Bi2GaSbTe6 (P1) / r2SCAN+rVV10 / E_rel (reference: Pm ordering, 30% unlike pairs): -17.94 meV/atom